First-principles data

m-Hf0.5Zr0.5O2 (110) slab in vacuum (P21/c, 8 cation layers), alternating planes of hafnium and zirconium, uptake of 3 HCl per 38 Å² cell on each face; r2SCAN+rVV10 (remark: not checked against measurements; sensitive to the arrangement of H); vacuum-level difference ΔE_vac between the two sides (absolute value) 0.14 eV; Δ(E_vac − E_VBM) relative to the bare film (bulk VBM, mean of the two faces) 2.69 eV
free-standing fluorite-type CeO2 (Fm-3m) nanosheet with (111) faces and 5 cation layers, HF adsorbed on both faces, 5 per 51 Å² on each; LDA on r2SCAN+rVV10 geometries (remark: not checked against measurements; some molecules are loosely bound and turn easily; sensitive to the arrangement of H); vacuum-level difference ΔE_vac between the two sides (absolute value) 0.00 eV
unsupported orthorhombic TiO2(001) film (α-PbO2 type, Pbcn, 6 cation layers), hkl for a 4.5 × 5.5 × 4.9 Å cell, 2×1 in-plane cell, +5 H2O per face per 50 Å²; LDA on r2SCAN+rVV10 geometries (remark: not checked against measurements; some molecules are loosely bound and turn easily; sensitive to the arrangement of H); vacuum-level difference ΔE_vac between the two sides (absolute value) 0.01 eV